{"compound": "gaseous NbI2", "system": "name: niobium diiodide", "method": "PBE0-D3(BJ)//ωB97X-D3(BJ)", "remark": "the doublet is spin-contaminated, so the true gap may differ much", "electronic energy of the doublet relative to the quartet [eV]": 0.59}
{"compound": "gaseous RhO(OH)⁻", "system": "quartet, anion of: hydroxooxorhodium", "method": "ωB97M-V//ωB97X-D3(BJ)", "remark": "the doublet is spin-contaminated, so the true gap may differ much", "electronic energy of the doublet relative to the quartet [eV]": 0.31}
{"compound": "gaseous RhF⁻", "system": "quartet, anion of: rhodium monofluoride", "method": "r2SCAN-D4//ωB97X-D3(BJ)", "remark": "the doublet is spin-contaminated, so the true gap may differ much; a ground state's spin is unsure; an electronic state is unsure", "electronic energy of the doublet relative to the quartet [eV]": 0.07}
{"compound": "gaseous Co(acac)⁺", "system": "quartet, cation of: (acetylacetonato)cobalt", "method": "PBE0-D3(BJ)//ωB97X-D3(BJ)", "electronic energy of the doublet relative to the quartet [eV]": 0.55}
{"compound": "gaseous MoF(NH2)⁺", "system": "quartet, cation of: amidofluoromolybdenum", "method": "ωB97M-V//ωB97X-D3(BJ)", "remark": "the doublet is spin-contaminated, so the true gap may differ much", "electronic energy of the doublet relative to the quartet [eV]": 0.52}
{"compound": "gaseous OsF3", "system": "name: osmium trifluoride", "method": "B2GP-PLYP-D3(BJ)//ωB97X-D3(BJ)", "remark": "the doublet is spin-contaminated, so the true gap may differ much", "electronic energy of the doublet relative to the quartet [eV]": 0.41}
{"compound": "gaseous MoCpH2", "system": "name: (cyclopentadienyl)dihydridomolybdenum", "method": "B2GP-PLYP-D3(BJ)//ωB97X-D3(BJ)", "electronic energy of the doublet relative to the quartet [eV]": 0.12}
{"compound": "gaseous Ru(PMe3)⁺", "system": "quartet, cation of: (trimethylphosphine)ruthenium", "method": "B2GP-PLYP-D3(BJ)//ωB97X-D3(BJ)", "remark": "the doublet is spin-contaminated, so the true gap may differ much", "electronic energy of the doublet relative to the quartet [eV]": 0.59}